Simulation summary

We ran DFT (PBE) on rhombohedral ordered Mg0.2Zn0.8Te [R3m] and found that its energy of formation is -0.5 eV/atom.
We ran DFT (PBEsol) on Li2TaNbO6 [C2] (remark: doubtful: it includes the strain energy of another functional's geometry) and found that its energy of formation is -2.7 eV/atom.
When trigonal Au2 Bi1 Ga1 O4 [P-3m1] is calculated with MACE-MPA-0 (machine-learned potential), the energy of formation is -0.9 eV/atom.
We ran SevenNet-l3i5 (machine-learned potential) on tetragonal N2 W1 Zr1 [P4/mmm] and found that its energy of formation is -0.8 eV/atom.